Simulation summary

* interstitial H near the interface between nitrided SiO<sub>2</sub> and the (11-20) face of 4H-SiC, d = 1.4 Å from interface 1 into a-SiO<sub>2</sub>, bonding: 1 N (q = +1), 1 Si (q = -1): HSE06 (remark: one site in one model; its depth differs with its charge; this method missed its lab check) trap energy E<sub>T</sub> − E<sub>V</sub> for the +1/-1 transition, with E<sub>V</sub> of 4H-SiC 2.66 eV, (+1/-1) level below E<sub>C</sub> of 4H-SiC 0.47 eV, E(+1/-1) − E<sub>V</sub>, with E<sub>V</sub> of amorphous SiO<sub>2</sub> 5.20 eV, trap level (+1/-1) below E<sub>C</sub> of a-SiO<sub>2</sub> 2.27 eV